Compound; System; Method; Remark; ¹⁷O Fermi contact term [MHz]; Smallest-magnitude ¹⁷O A-tensor principal component [MHz]; ¹⁷O hyperfine principal value (intermediate in magnitude) [MHz]; Principal value of A(¹⁷O) with the largest magnitude [MHz]
amorphous InGaZnO₄ quenched at 3 K/ps; "O atom (neighbours Zn at 1.94 Å (which has 4 O), Zn at 1.96 Å (5 O), In at 2.30 Å (5 O); 2.32 Å from the defect) at interstitial H (charge 0; as H on metal; nearest metals Zn at 1.8 Å, Zn at 1.9 Å, Ga at 2.5 Å, Zn at 2.8 Å and Ga at 3.2 Å)"; HSE06 on r2SCAN geometries; "a learned potential made the glass; the structure isn't a minimum in HSE06; this form is never the stable one in HSE06"; -36.0; -2.0; -3.0; -103
amorphous In-Ga oxide (In:Ga = 1:1); "O atom (neighbours In at 2.09 Å (which has 5 O), In at 2.12 Å (5 O), In at 2.14 Å (6 O); 2.78 Å from the defect) at an O vacancy holding two H (charge +1; as H2; the missing O was bonded to 3 Ga; nearest metals Ga at 1.8 Å, Ga at 2.2 Å, Ga at 2.3 Å, Ga at 3.3 Å and In at 3.4 Å)"; HSE06 on r2SCAN geometries; "not checked against measurements; a learned potential made the glass; it may ionize in a larger cell; this form is never the stable one in HSE06"; -59.9; -53.9; -54.1; -71.8